Compound; Space group; Case; Method; Lattice constant a [Å]; Lattice constant c [Å]; Mean distance from the doped site to its 4 nearest neighbours [Å]; Change in volume per atom [%]
defect chalcopyrite cadmium selenogallate; I-4, tetragonal; Al atom occupying a Cd lattice site (Al_Cd), 1 in 5; PBE; 5.838; 11.10; 2.459; 0.073